First-principles data

melt-quenched amorphous LaAlO$_{3}$, C at an interstitial site, site average by HSE06 (remark: this method failed its lab check; a learned potential made the glass) → transition level above valence band (-3/-4) 3.81 eV, transition level below conduction band (-3/-4) 1.45 eV, transition level above valence band (+4/+2) 2.57 eV, transition level below conduction band (+4/+2) 2.69 eV, transition level above valence band (+2/0) 3.62 eV, transition level below conduction band (+2/0) 1.65 eV
melt-quenched amorphous scandium tantalum zirconium oxide (Sc$_{0.38}$Ta$_{0.34}$Zr$_{0.28}$O$_{1.98}$) by r²SCAN (remark: a learned potential made the glass) → static dielectric constant 21.314
a-CuMo by r²SCAN (remark: a learned potential made the glass; the alloy has partly unmixed; some cells are partly ordered; this method failed its lab check) → total thermal conductivity at 300 K 6.74 W/(m K), electronic thermal conductivity at 300 K 5.89 W/(m K), vibrational thermal conductivity at 300 K 0.85 W/(m K)
amorphous As26Ge20Se54 by r2SCAN+rVV10 (remark: a learned potential made the glass; this method failed its lab check; its conductivities tend to be low) → Allen-Feldman thermal conductivity at 300 K 0.146 W/(m K), thermal diffusivity at 300 K 0.110 mm²/s
melt-quenched amorphous Zr$_{2}$Al$_{2}$O$_{7}$, vanadium replacing Zr by HSE06 (remark: this method missed its lab check; a learned potential made the glass; only 3 of 6 sites gave a value; often inside a band) → standard deviation over sites of the vertical level above valence band (charge -1 to -2) 0.20 eV
melt-quenched amorphous zirconium aluminum silicon oxide (Zr$_{0.74}$Al$_{0.18}$Si$_{0.08}$O$_{1.91}$) by r²SCAN (remark: a learned potential made the glass) → static dielectric constant 20.311
melt-quenched amorphous hafnium silicon aluminum oxide (Hf$_{0.67}$Si$_{0.27}$Al$_{0.06}$O$_{1.97}$) by r2SCAN+rVV10 (remark: a learned potential made the glass) → density 7.18 g/cm³
melt-quenched amorphous SiN$_{0.695}$ (ρ = 2.426 g/cm³) by r2SCAN+rVV10 (remark: a learned potential made the glass) → Young's modulus 157.853 GPa, mean coordination 3.520, mean bond length 1.959 Å, formation energy -0.600 eV/atom, pressure -6.242 GPa
amorphous Al2O3, interstitial Co by HSE06 (remark: this method failed its lab check; a learned potential made the glass; often metastable) → standard deviation over sites of the transition level above valence band (+3/+2) 0.31 eV
amorphous Hf76Y16Al8 oxide by r²SCAN (remark: a learned potential made the glass) → static dielectric constant 18.475
melt-quenched amorphous Sb-Te-Ge (39 at.% Te and 22 at.% Ge, balance Sb) by r2SCAN+rVV10 (remark: a learned potential made the glass) → harmonic heat capacity (500 K) 0.218 J/(g K), harmonic heat capacity (600 K) 0.219 J/(g K)
melt-quenched amorphous GeO$_{2}$, C replacing Ge by HSE06 (remark: this method failed its lab check; a learned potential made the glass; often metastable) → standard deviation over sites of the transition level above valence band (0/-1) 0.34 eV
amorphous Ge5Se63Te32 by r2SCAN+rVV10 (remark: a learned potential made the glass) → density 4.81 g/cm³
melt-quenched amorphous SiC$_{4.556}$ (ρ = 2.213 g/cm³) by r2SCAN+rVV10 (remark: a learned potential made the glass) → Young's modulus 206.444 GPa, mean coordination 3.270, mean bond length 1.633 Å, formation energy 0.569 eV/atom, pressure -1.961 GPa
melt-quenched amorphous Si$_{0.455}$N$_{0.545}$:H (4.7 at.% H, ρ = 2.8 g/cm³) by r2SCAN+rVV10 (remark: a learned potential made the glass; this method failed its lab check; its conductivities tend to be low) → Allen-Feldman thermal conductivity (600 K) 1.62 W/(m K)
amorphous Hf63Ta19Y12Si6 oxide by r2SCAN+rVV10 (remark: a learned potential made the glass; this method failed its lab check; its conductivities tend to be low) → Allen-Feldman thermal conductivity at 300 K 0.787 W/(m K), thermal diffusivity at 300 K 0.321 mm²/s
melt-quenched amorphous zirconium strontium oxide (Zr$_{0.6}$Sr$_{0.4}$O$_{1.6}$) by r²SCAN (remark: a learned potential made the glass) → static dielectric constant 20.290
melt-quenched amorphous Zr-Hf-Ti-O (cation ratio Zr:Hf:Ti = 54:27:19) by r2SCAN+rVV10 (remark: a learned potential made the glass) → harmonic heat capacity (500 K) 0.481 J/(g K), harmonic heat capacity (600 K) 0.497 J/(g K)
melt-quenched amorphous Si$_{3}$N$_{4}$, Y replacing Si, site average by r²SCAN (remark: the same calculation in HSE06 failed its lab check in oxides; a learned potential made the glass) → transition level above valence band (0/-1) 0.34 eV
melt-quenched amorphous Se-As-Ge (19 at.% As and 11 at.% Ge, balance Se) by r2SCAN+rVV10 (remark: a learned potential made the glass) → harmonic heat capacity (500 K) 0.315 J/(g K), harmonic heat capacity (600 K) 0.317 J/(g K)
melt-quenched amorphous ITZO (Zn:Sn:In = 64:31:5) by r2SCAN+rVV10 (remark: a learned potential made the glass) → mean Born charge (In) 3.22 e, mean Born charge (O) -2.07 e, mean Born charge (Sn) 3.95 e, mean Born charge (Zn) 2.16 e
melt-quenched amorphous Si$_{0.419}$N$_{0.581}$:H (26 at.% H, ρ = 2.112 g/cm³) by r2SCAN+rVV10 (remark: a learned potential made the glass; this method failed its lab check; its conductivities tend to be low) → Allen-Feldman thermal conductivity (600 K) 1.01 W/(m K)
melt-quenched amorphous zirconium aluminum oxide (Zr$_{0.66}$Al$_{0.34}$O$_{1.83}$) by r2SCAN+rVV10 (remark: a learned potential made the glass; this method failed its lab check; its conductivities tend to be low) → Allen-Feldman thermal conductivity at 300 K 1.10 W/(m K), thermal diffusivity at 300 K 0.430 mm²/s
amorphous Hf92Nb8 oxide by r2SCAN+rVV10 (remark: a learned potential made the glass) → mean Born charge (Hf) 5.08 e, mean Born charge (Nb) 5.62 e, mean Born charge (O) -2.52 e